Compound  Symmetry  System  Method  Remark  Result  lab value
Co₃GeNiSi(100)  Pmn2₁  film 3.7 angstroms in thickness  PBEsol+DMFT  -  long-time d-shell moment in the paramagnet (maximum over sites) 0.788 μ_B; instantaneous d-shell moment (maximum over sites) 1.562 μ_B; quasiparticle mass enhancement 2.232  -
AgInPdRh(110)  F4̄3m  film 9.0 angstroms in thickness  r2SCAN meta-GGA  -  density of states within about 0.2 eV of the Fermi energy 0.353 states/eV per atom  -
CoPt3  Pm-3m  Zn substituting for Co, 1 in 8  DFT (PBEsol)  doubtful  M_tot per cell 19.18 μ_B  -
Zr2Si  I4/mcm  -  HSE06 hybrid DFT  -  density of states within about 0.4 eV of the Fermi energy 0.387 states/eV per atom  -
SiU₃(101)  I4/mcm  film 4.8 angstroms in thickness  HSE06 hybrid DFT  -  calculated energy gap 0.0 eV  bulk SiU3 (I4/mcm): band gap 0 eV (metallic, no gap)
Ga₂LaSi₂  P3̄m1  -  HSE06 hybrid DFT  -  volume per atom 22 Å3/atom  -
In₅Ni  I4/mcm  -  r²SCAN+SOC  -  density of states within about 0.4 eV of the Fermi energy 0.315 states/eV per atom  -
AgCu(112̄0)  R3̄m  film 8.3 angstroms in thickness  r2SCAN meta-GGA  -  specific surface energy 1.2 J m⁻²  -